DFT results

Calculations on the reaction CH3C(CH3)CH3* → CH3C(CH2)CH3* + H* on Ru/Si-terminated CsCl-type RuSi(110) with rev-vdW-DF2 (remark: not checked against measurements) yield a surface reaction energy ΔE, each adsorbate in its own cell of -0.07 eV. With PW6B95-D3(BJ)//ωB97X-D3(BJ), we obtain for the gas-phase reaction Ru(C2H5)Cp(CO)2 + SiCl(OSiH3)3 → RuCpCl(CO)2 + Si(OSiH3)3(CH2CH3) (second reactant: a molecular model of a chloride; surface modeled: silica) (remark: not checked against measurements) an enthalpy of the singlet transition state for step 2 of 2 relative to the separated reactants at 298 K of 113.1 kJ/mol. With PBEsol, we obtain for the band of the rock of SiH3 bonded to Ge (2 modes per cell) at the reacting site after the step SiH3Cl(g) → SiH3* + Cl* (at the two atoms of one dimer (bare Ge and bare Ge)) on otherwise H-terminated Si(001)-2×1 (2.4 nm² cell) (remark: not checked against measurements; the product may have lower forms; rough, from few k-points) an in-plane IR intensity per cell (x + y) of 5.6 km/mol. With HISS, we obtain for interstitial H near the interface of pseudomorphic Ge on Si(001) (2.7 Å into the Si from interface 1, bonded to 1 Ge + 1 Si at charge +1, bonded to 1 Si at charge -1, Fermi level at the VBM of Ge, against H2 molecules) (remark: one site in one model; not checked against measurements) an E^f (q = 0) of 1.90 eV and an E^f (q = -1) of 1.60 eV. Calculations on SiHCl3 adsorbed on bare monoclinic ZrO2(-111) (coverage 0.75 per nm², intact) with HSE06-D3//r2SCAN+rVV10 (remark: not checked against measurements; at best metastable, as a reacted form is lower in r2SCAN+rVV10) yield a ΔE_ads (negative means binding) of -1.86 eV. Calculations on the lanthanum ruthenium boride La3Ru8B6 (space group Fmmm, #69) (r2SCAN structure, axes a < b < c) with PBEsol + Boltzmann transport with a constant mean free path (remark: the same calculation in r2SCAN missed its lab check; a component's sign depends on the scattering that is assumed) yield an ordinary Hall effect (OHE) coefficient in a weak a-axis magnetic field at 295 K (negative for electrons) of 0.066 ×10⁻¹⁰ m³/C, a low-field ordinary Hall constant at 295 K for a field applied along the b direction (positive if hole-like) of 3.09 ×10⁻¹⁰ m³/C, a RH (ordinary, B → 0, B ∥ c, T = 295 K, negative if electron-like) of -0.764 ×10⁻¹⁰ m³/C and an ordinary Hall effect (OHE) coefficient averaged over orientations at 295 K (weak field, negative for electrons) of 0.798 ×10⁻¹⁰ m³/C. Calculations on CH2C(CH)CH2 on the mixed aluminum/rhodium-terminated RhAl (110) surface with rev-vdW-DF2 yield a d(C_ads–Al_surf), shortest of 1.98 Å, a d(C_ads–Rh_surf), shortest of 2.20 Å, a longest C–H bond in the adsorbed species of 1.10 Å and a maximum C–C bond distance in the adsorbate of 1.47 Å. Calculations on one HCl molecule in fluorosilicate glass (SiOF) with 7% F (modelled as Si36F8O68) (at one cell's bottleneck, in a ring of 8 Si and 8 O atoms, centred 2.35 Å from the nearest atom of the undisturbed glass, closest contact H to O 1.61 Å, at the transition state) with r2SCAN+rVV10 (remark: the glass is a bond-switching model) yield a highest harmonic vibrational wavenumber of the guest in the rigid glass of 2570 1/cm, a harmonic vibrational frequency of the guest's 2nd highest mode with the glass atoms frozen of 640 1/cm, a 3rd highest guest harmonic frequency in the frozen-host approximation of 410 1/cm, a rigid-host harmonic frequency ω of guest mode 4 (in descending order of frequency) of 240 1/cm and a rigid-host harmonic frequency ω of guest mode 5 (in descending order of frequency) of 120 1/cm. With ωB97M-V//ωB97X-D3(BJ), we obtain for the gas-phase dissociation TaF(OH)⁺ → Ta(OH) + F⁺ (remark: not checked against measurements) a D(0 K) of 16.69 eV. Calculations on In/Nb co-substituted Pca2₁ ZrO2 (In on 3.12% of cation sites, Nb on 3.12% of cation sites) (stress-free, one quasi-random Zr30InNbO64 cell) with r2SCAN (remark: not checked against measurements) yield a B_VRH of 198 GPa and a modulus of rigidity (Hill average) of 104 GPa. Calculations on an O atom (bonded to 1 Ga and 3 Zn; to 1 Ga and 2 Zn without the defect; 3.92 Å from the defect) at an O vacancy holding two H (charge +2; as one H on metal and a hydroxyl; the missing O was bonded to 4 Zn; nearest metals Zn at 2.1 Å, Zn at 2.2 Å, Zn at 2.3 Å, Zn at 2.8 Å and Zn at 3.7 Å) in gallium zinc oxide (amorphous, 1 Ga per 5 Zn) with LAK on r2SCAN geometries (remark: such values missed their lab check; a learned potential made the glass; the sign means little, as η is near 1) yield a ¹⁷O quadrupole coupling C_Q (eQV_zz/h) of -1.72 MHz. With transition-state theory on rev-vdW-DF2//r2SCAN+rVV10, we obtain for the reaction Hf(MeCp)2Me2 → C14H19Hf* + H* (by C-H scission; Hf(MeCp)2Me2 = dimethylbis(methylcyclopentadienyl)hafnium) on pristine Pt(111) (1.07 nm² cell, gas at 10 Pa) (remark: this method missed its lab check on sticking probabilities; a lower path may exist; a lower, reacted state exists; its electronic state is in doubt; with estimated vibrations) a common logarithm of the forward reaction rate coefficient (per second, from the adsorbed state) at 250 °C of 10.1. With r2SCAN, we obtain for a free-standing 1.85 nm thick (010) film of TiSi2 (space group Fddd) (with a the shortest axis and c the longest, 27 atomic layers, both faces Si-terminated and cut 0.72 Å above the next Ti layer) a relaxed interlayer distance between layers 1 and 2 from the top of 0.596 Å, a relaxed interlayer distance between layers 2 and 3 from the top of 0.671 Å and a relaxed interlayer distance between layers 3 and 4 from the top of 0.477 Å. With ωB97M-V/SMD//B3LYP-D4, we obtain for the second intermediate in the aqueous cleavage of the Si-Si bond of Si(OH)F-Si on an edge of a ten-atom cage cut from silicon and capped with H, as on a (100) face (a cluster model of silicon) by HF2⁻ (3 further explicit waters, etchant at 1 mol/L, associative path; at this point: with the bond broken and a new group on the center) an IAO net charge q(Si) of the central atom of 1.65 e and an intrinsic atomic orbital (IAO) charge of the departing silicon of -0.38 e. With RPBE on rescaled rev-vdW-DF2 geometries, we obtain for a single Ge-for-Mo substitution 2.4 Å deep in the Si-terminated (10-11) slab of hexagonal MoSi2 (remark: the same calculation in rev-vdW-DF2 missed its lab check on pure metals; metastable, as a structure with a displaced host atom lies over 1 eV lower) a substitutional energy of Ge at the Mo site (μ_Ge and μ_Mo from the pure solids) of 3.72 eV and a segregation energy relative to the equivalent site 4.6 Å below the surface (negative if this site is favored) of -0.84 eV. Calculations on a shorted capacitor of polar (Pca21) ZrO2 (001) between Al(111) electrodes (8 cation planes thick, fcc Al strained to fit the film, abrupt single-domain model, polarization counted from cubic fluorite) with r2SCAN+rVV10 (remark: not checked against measurements) yield a minimum principal strain of the electrode matched to the film (tensile positive) of -6.5 % and a principal strain ε_max of the electrode constrained to the film lattice (negative if compressive) of 3.7 %. Calculations on cyclo[C(CH2CH3)CH2CH2CH2CHCH](ads) on Ru(10-15) with RPBE//rev-vdW-DF2 (remark: the same calculation in rev-vdW-DF2 missed its lab check) yield a formation energy with CH4(g) and H2(g) as reference states of 7.12 eV. With CCSD(T)//ωB97X-D3(BJ), we obtain for the gas-phase silylation Ti(CH3)Cl3 + Si2H6 → Ti(SiH3)(CH3)Cl2 + SiH3Cl (remark: not checked against measurements) a heat of reaction ΔH at 298 K of 99.0 kJ/mol. Calculations on a Zn atom (neighbours O at 1.94, 2.04, 2.06 and 2.16 Å; nearest metal Ga at 3.02 Å; 4.23 Å from the defect) at an O vacancy (charge +1; the missing O was bonded to 1 Ga and 2 Zn; nearest metals Ga at 1.6 Å, Zn at 1.7 Å, Zn at 2.6 Å, Ga at 3.0 Å and Zn at 3.7 Å) in non-crystalline In–Ga–Zn oxide with [In]:[Ga]:[Zn] = 1:3:6 with LAK on r2SCAN geometries (remark: a learned potential made the glass; this form is never the stable one in HSE06) yield a s contribution to the local spin moment in the PAW sphere of 0.001 electrons, an α minus β p-electron population in the atom's PAW sphere of 0.000 electrons and a local d spin magnetization in the PAW sphere of 0.002 electrons. Calculations on the copper (111) surface with adsorbed CH3O (0.9 nm² cell) with rev-vdW-DF2 yield a Φ(θ = 5.5 nm⁻²) of 3.54 eV, an adsorbate Bader charge, averaged over the adlayer, at 5.5 adsorbates/nm² of -0.59 e, a Φ(θ = 6.7 nm⁻²) of 3.48 eV, an adsorbate Bader charge, averaged over the adlayer, at 6.7 adsorbates/nm² of -0.59 e, a Φ(θ = 7.8 nm⁻²) of 3.56 eV and an adsorbate Bader charge, averaged over the adlayer, at 7.8 adsorbates/nm² of -0.59 e. With B2GP-PLYP-D3(BJ)//ωB97X-D3(BJ), we obtain for the gas-phase ion-pair formation e⁻ + ZrCl4(AsH3) → ZrCl3(AsH3)⁺ + Cl⁻ + e⁻ (remark: not checked against measurements) a reaction threshold energy from thermochemistry at 0 K of 7.66 eV. Calculations on a Ga atom (bonded to 4 O; 3.91 Å from the defect) at interstitial H (charge -1; as H on metal; nearest metals Zn at 1.6 Å, Zn at 1.8 Å, In at 2.7 Å, In at 2.7 Å and Zn at 3.2 Å) in a-InGaZnO4 with HSE06 on r2SCAN geometries (remark: such values missed their lab check; a learned potential made the glass; usually not the lowest form at this charge; includes a lasting rearrangement of the glass) yield a C_Q(⁷¹Ga) of 14.4 MHz. Calculations on bcc-Mo(110)/W2C/bcc-Mo(110) with a roughly 10 Å melt-quenched W2C layer (the lowest in energy of 3 small samples, listed from the bottom up, close-packed rows parallel) with r2SCAN (remark: a learned potential made the glass; the film has reacted with the leads) yield a mean net atomic charge of interlayer W (Bader analysis) of 0.65 e and a mean net atomic charge of interlayer C (Bader analysis) of -1.56 e. Calculations on the reaction Cu(C2H5)* + Cl* + C2H6(g) → Cu(C2H5)2* + HCl(g) at a top Cu atom (originally bonded to 4 Cl) on CuCl2(001) (1.67 nm² cell) with HSE06-D3(BJ)//r2SCAN+rVV10 (remark: not checked against measurements; a lower magnetic state may exist; a state may be metastable; an electron also moves, which the equation doesn't show; its electronic state is in doubt) yield an energy change on ligand uptake of 1.70 eV. With r2SCAN with HSE06 band edges, we obtain for an In substitutional on B (InB) in zinc-blende boron monophosphide a single stable charge state of the dopant of 0.00 e. Calculations on a Si atom (bonded to 1 H at 1.49 Å, 1 O at 1.64 Å and 2 Si at 2.32 to 2.47 Å; bonded to the added H; 1.5 Å into the Si from the interface) at interstitial H (charge 0; spin moment 1 μB; 1.9 Å into the Si from the interface) in a stack of atomistic model 2 of SiO2 on the (001) surface of silicon with r2SCAN ΔSCF on HSE06 geometries (remark: atoms' shifts narrowly missed their lab check; one small model of the interface; the mean of any spin-split line; the frozen core made Si's shifts 12% too large in test molecules) yield a Si 2p CLS vs. the average BE inside defect-free Si of 1.11 eV. Calculations on rutile-phase TiO2 ((001) film strained 25% of the way to the lattice of WO2, space group I-4, the ideal rutile cell's axes a ≤ b, single domain at 0 K and fixed strain) with r2SCAN+rVV10 with PBEsol's Born charges and ε∞ (remark: this method missed its lab check; its symmetry isn't settled; undoped rutile TiO2 comes out much too soft) yield a ΔD/(ε0 ΔE) normal to the film between E = ±1 MV/cm of 403, an induced polarization along the film normal at E = 1 MV/cm of 35.59 μC/cm2 and a dielectric energy storage density under a field of 1 MV/cm perpendicular to the film of 18.49 J/cm³. Calculations on ZnEt2 adsorbed on fluorinated monoclinic HfO2(001), with 7.6 bridging F per nm² (coverage 0.95 per nm², intact) with HSE06-D3//r2SCAN+rVV10 (remark: not checked against measurements; one of several forms of this termination; the surface is metastable, as it has a lower form) yield a ΔE_ads (negative means binding) of -1.29 eV. With r2SCAN+rVV10//rev-vdW-DF2, we obtain for the reaction CH2CH* → C2H2* + H* on Al-terminated γ-TiAl(110) (remark: not checked against measurements; the slab's lower magnetic state isn't used) a surface reaction energy ΔE, each adsorbate in its own cell of -0.69 eV. With r2SCAN+rVV10 with PBEsol's Born charges and ε∞, we obtain for a cell of 16 MgO formula units in the NaCl structure with 5 Be substituting for Mg (lowest arrangement found, stress-free, space group P1, pseudocubic axes a ≤ b ≤ c, single domain at 0 K and fixed strain) (remark: this method missed its lab check; the rock-salt cell is probably only metastable; r2SCAN+rVV10 misses the rise in permittivity seen in real (Be,Mg)O films) a lowest eigenvalue of ε(0) of 8.36, a second-largest eigenvalue of the total (electronic + ionic) dielectric tensor of 8.65 and a largest eigenvalue of the static dielectric tensor of 11.4. Calculations on F on O's site in amorphous In-Zn oxide (In:Zn = 1:5) (at an O site originally bonded to Zn at 2.02 Å, Zn at 2.04 Å, Zn at 2.05 Å, In at 2.30 Å) with HSE06 (relaxed in HSE06) (remark: a learned potential made the glass; not checked against measurements; one site in one model) yield a V_O filling energy per ½F2 (charge 0 vacant, +1 occupied, εF at the CBM, negative if energy is released) of -4.73 eV and a V_O filling energy per ½F2 (charge +2 vacant, +1 occupied, εF at the CBM, negative if energy is released) of -4.57 eV. With B2GP-PLYP-D3(BJ)//ωB97X-D3(BJ), we obtain for the gas-phase dissociative ionization e⁻ + AlMe(NEtMe) → AlMe⁺ + NEtMe + 2 e⁻ (remark: not checked against measurements) a reaction threshold energy from thermochemistry at 0 K of 10.08 eV.